DFT-r2SCAN predicts that an In atom (bonded to 5 O; 3.58 Å from the defect) at an O vacancy holding two H (charge 0; as two H on metals; the missing O was bonded to 2 Ga and 1 Zn; nearest metals Zn at 1.8 Å, Ga at 2.0 Å, Ga at 2.2 Å, In at 3.6 Å and Zn at 3.7 Å) in amorphous InGaZnO4 generated with a cooling rate of 270 K/ps (remark: not checked against measurements; a learned potential made the glass; includes a lasting rearrangement of the glass; with the core hole its sign may differ) has an initial-state In 1s binding-energy shift (relative to its element's mean in the defect-free film) of 0.15 eV and an initial-state In 1s binding-energy shift (relative to the same atom without the defect) of 0.05 eV.